{"formula": "adsorbate-free W(110) against non-crystalline Si3N4 with 4.3 NH2 and 4.3 NH per square nanometre", "case": "initial uptake of dimethylbis(methylcyclopentadienyl)hafnium after the inhibitor aniline (100 Pa; a full layer wherever it stays), at 10 Pa precursor", "xc": "transition-state theory on optB88-vdW//r2SCAN+rVV10 (no better than guessing on published processes)", "remark": "r2SCAN+rVV10 missed its lab check on sticking probabilities; first steps on ideal surfaces, not a film's selectivity; one patch of a glass that a learned potential made; the slab has a lower form; this approach missed its lab check on selectivity; uptake on W(110) is rough", "log10 of the W(110)/Si3N4 uptake rate ratio at 150 °C": 4.6, "log10 of the W(110)/Si3N4 uptake rate ratio at 250 °C": 3.7, "log10 of the W(110)/Si3N4 uptake rate ratio at 350 °C": 3.1}